Simulation summary

NH2- and NH-covered beta-phase Si3N4(0001) (6.0 and 6.0 per nm², respectively), N atom (in BClH3N2; bonded to 2 H and N; donating an H bond to N) of the adsorbed product of the step N-BCl2* + N2H4 → N-BCl(NHNH2)* + HCl (earlier: BCl3 binds at N-H and loses Cl as HCl), at a coverage of 0.67/nm² by PBEsol ΔSCF on r²SCAN+rVV10 geometries (remark: not checked against measurements; the product may have lower forms) -> core-level N 1s binding-energy shift (relative to N bonded to 2 H and N in gaseous N2H4) -2.53 eV
hexagonal boron nitride, Mg_B-V_B pair, at the measured lattice, charge -2, atom: N with 1 B at 1.46 Å, 1 N at 1.52 Å and 1 Mg at 1.95 Å, 1.0 Å from the defect by r²SCAN ΔSCF (remark: such values missed their lab check) -> core-level N 1s binding-energy shift (relative to the perfect crystal) -2.04 eV, initial-state part of the N 1s shift (relative to the perfect crystal) -1.53 eV, final-state (screening) part of the N 1s shift (relative to the perfect crystal) -0.51 eV
clean Ag(111), N atom (in H3N2; bonded to 2 H and N, and to Ag of the surface) of the adsorbed product of the step N2H4 → NHNH2* + H* (N2H4 dissociates at a bond to H), at a coverage of 0.87/nm² by r²SCAN ΔSCF on r²SCAN+rVV10 geometries (remark: not checked against measurements; the product may have lower forms) -> core-level N 1s binding-energy shift (relative to N bonded to 2 H and N in gaseous N2H4, after adding the adsorbate-free surface's work function) -1.65 eV, initial-state part of the N 1s shift (relative to N bonded to 2 H and N in gaseous N2H4, after adding the adsorbate-free surface's work function) 1.69 eV, final-state (screening) part of the N 1s shift (relative to N bonded to 2 H and N in gaseous N2H4, after adding the adsorbate-free surface's work function) -3.34 eV
fluorinated m-HfO2(-111) at a coverage of 18.3 F atoms nm⁻², N atom (bonded to N and C, and to Hf of the surface) of intact adsorbed benzotriazole, at a coverage of 0.76/nm² by PBEsol ΔSCF on r²SCAN+rVV10 geometries (remark: not checked against measurements; the surface is metastable, as it has a lower form; a bond of the surface opens) -> core-level N 1s binding-energy shift (relative to N bonded to N and C in gaseous benzotriazole) 1.92 eV
bare Co(0001), N atom (bonded to H, C and N) of intact adsorbed benzotriazole, coverage 1.19 per nm² by r²SCAN ΔSCF on r²SCAN+rVV10 geometries (remark: not checked against measurements) -> core-level N 1s binding-energy shift (relative to N bonded to H, C and N in gaseous benzotriazole, after adding the adsorbate-free surface's work function) -1.49 eV, initial-state part of the N 1s shift (relative to N bonded to H, C and N in gaseous benzotriazole, after adding the adsorbate-free surface's work function) 1.45 eV, final-state (screening) part of the N 1s shift (relative to N bonded to H, C and N in gaseous benzotriazole, after adding the adsorbate-free surface's work function) -2.94 eV
α-Al2O3 (0001) (hydroxylated, bridging OH: 15.3 nm⁻²), N atom (in a molecule with no bond to the surface; bonded to 2 C and Si; accepting an H bond from O) of intact adsorbed SiMe3(NEt2), at a coverage of 0.73/nm² by HSE06 ΔSCF on r²SCAN+rVV10 geometries (remark: not checked against measurements) -> core-level N 1s binding-energy shift (relative to N bonded to 2 C and Si in gaseous SiMe3(NEt2)) -0.57 eV
clean Cu(100), N atom (in N2; bonded to N) of reacted N2O (split into N2 (on Cu) and O (on Cu)), at a coverage of 0.99/nm² by PBEsol ΔSCF on r²SCAN+rVV10 geometries (remark: not checked against measurements; other products may be lower) -> core-level N 1s binding-energy shift (relative to N bonded to N and O in gaseous N2O, after adding the adsorbate-free surface's work function) -8.10 eV
hydroxylated wurtzite ZnO(0001) surface with 5.6 OH per nm² in bridge sites, N atom (bonded to 2 H and N, and to Zn of the surface; donating an H bond to O; one of 2 alike) of intact adsorbed N2H4, at a coverage of 0.92/nm² by PBEsol ΔSCF on r²SCAN+rVV10 geometries (remark: not checked against measurements; the slab has an unscreened polarization field; a bond of the surface opens) -> core-level N 1s binding-energy shift (relative to N bonded to 2 H and N in gaseous N2H4) -1.82 eV
OH-terminated anatase TiO2(001) (4.7 terminal OH nm⁻²), N atom (in C8H26N4Zr; bonded to H, 2 C and Zr; donating an H bond to O; one of 2 alike) of reacted Zr(NMe2)4 (turned into C8H26N4Zr (with H2 from the slab, on O)), at a coverage of 0.78/nm² by PBEsol ΔSCF on r²SCAN+rVV10 geometries (remark: not checked against measurements; the real surface's full reconstruction is left out; other products may be lower) -> core-level N 1s binding-energy shift (relative to N bonded to 2 C and Zr in gaseous Zr(NMe2)4) 2.00 eV
hydroxylated (-111) surface of monoclinic ZrO2 with 4.5 bridging OH groups per nm², N atom (in C4H12HfN2; bonded to 2 C and Hf; accepting an H bond from O) of the adsorbed product of the step O-H* + O-Hf(NMe2)3* → (O)2Hf(NMe2)2* + HNMe2 (earlier: Hf(NMe2)4 binds at O-H and loses NMe2 as HNMe2), at a coverage of 0.75/nm² by HSE06 ΔSCF on r²SCAN+rVV10 geometries (remark: not checked against measurements; the product may have lower forms) -> core-level N 1s binding-energy shift (relative to N bonded to 2 C and Hf in gaseous Hf(NMe2)4) -0.63 eV
Si(001)–Si4O5N2 interface, N atom (bonded to 3 Si at 1.69 to 1.75 Å; 4.0 Å from the defect's centre; 0.4 Å into the amorphous Si4O5N2 from the interface) at a regular Si-Si bond with added 2 H (charge 0; 1.0 Å into the Si from the interface) in a stack by PBEsol ΔSCF on HSE06 geometries (remark: atoms' shifts narrowly missed their lab check; one small model of the interface; a bond of the stack has broken) -> core-level N 1s binding-energy shift (relative to the same atom without the defect) -0.02 eV, initial-state part of the N 1s shift (relative to the same atom without the defect) -0.03 eV, final-state (screening) part of the N 1s shift (relative to the same atom without the defect) 0.01 eV
amorphous ZrO2 between TiN(001) electrodes with 5.2 more O per nm², N atom (bonded to 1 N at 1.41 Å and 4 Ti at 2.02 to 2.26 Å; 2.7 Å from the defect's centre; in the electrode's outer plane) at interstitial O (2.3 Å into the electrode from the electrode's outer plane) in a stack by LAK ΔSCF on r²SCAN geometries (remark: atoms' shifts narrowly missed their lab check; one small model of the interface; includes a wider rearrangement of the stack; atoms move off their sites) -> core-level N 1s binding-energy shift (relative to the same atom without the defect) 1.14 eV